compound & symmetry & system & method & remark & result \\
\hline
Cr$_{2}$AlB$_{2}$ & Cmmm & +0.5% (100) biaxial strain & DFT (PBEsol) & - & calculated band-gap energy 0.00 eV \\
HfTiSe$_{4}$ & - & 2D sheet, at the lattice parameters of HfZrSe$_{4}$ & DFT (PBEsol) & - & ionization potential 5.47 eV \\
Cu$_{2}$GaInSe$_{4}$ & I$\bar{4}$ & +1.2% (001) biaxial strain & DFT (PBEsol) & - & unit-cell edge length a 5.730 angstrom; c-axis length 11.18 angstrom; crystal density 5.677 g/cc; average nearest-neighbor distance 2.426 angstrom; shortest Ga nearest-neighbour distance 2.450 angstrom; longest Ga bond length in the first coordination shell 2.450 angstrom \\
ordered InTe$_{0.25}$Se$_{0.25}$S$_{0.5}$ & Pm, monoclinic & -0.75% equibiaxial strain in (001) & HSE06@PBE & - & calculated band-gap energy 0.91 eV \\
Ba$_{2}$LiAlO$_{4}$ & P4/mmm & - & SevenNet-0 (machine-learned potential) & - & volume 15.6 A^3/atom \\
Ge$_{2}$InGaTe$_{5}$ & P3m1 & - & DFT (LDA) & - & volume 26.1 A^3/atom \\
CdZnSe$_{2}$ & R3m & +3% (0001) biaxial strain & PBEsol+D3 & without LO-TO splitting & highest Γ-point phonon frequency 224 cm^-1 \\
Ge$_{2}$As$_{2}$STe$_{4}$ & R3m & (0001) biaxial strain, ε$_{∥}$ = +2%, ε$_{⊥}$ = 0 & rev-vdW-DF2 & - & average nearest-neighbor distance 2.808 angstrom; shortest As nearest-neighbour distance 2.850 angstrom; longest As bond length in the first coordination shell 3.054 angstrom \\
Nb$_{2}$S$_{5}$ & Pmmn & - & DFT (r2SCAN) & - & volume 29.2 A^3/atom \\
Ge2V2Te5 & P-3m1 & - & DFT (PBEsol) & - & crystal density 6.587 g/cc; average nearest-neighbor distance 2.792 angstrom; unit-cell edge length a 3.974 angstrom; c-axis length 16.32 angstrom; average of the 6 shortest interatomic distances from the V site 2.769 angstrom \\
W$_{2}$MoC$_{3}$ & P$\bar{6}$m2 & - & DFT (r2SCAN) & - & density of states within about 0.2 eV of the Fermi energy 0.164 states/eV per atom \\
Li$_{2}$GeTeO$_{6}$ & R3 & -0.5% (11$\bar{2}$0) biaxial strain & DFT (PBE) & - & electron band mass 0.55 m_0 \\